First-principles data

[r2SCAN on HSE06 geometries] ferroelectric orthorhombic hafnium oxide, nearest-neighbor La_Hf–v_O pair, charge 0, spin 1/2, on the O site with 3 Hf at a mean 2.10 Å, about C1 symmetry, nucleus: O with 4 Hf at 2.04 to 2.25 Å, 5.47 Å from the atom with the most spin (remark: the electron may be partly the host's own; in a test radical the isotropic part was over 25% off the all-electron value): isotropic ¹⁷O hyperfine constant A_iso = -9.12 MHz, ¹⁷O anisotropic hfi parameter (A∥ − a)/2 = -1.60 MHz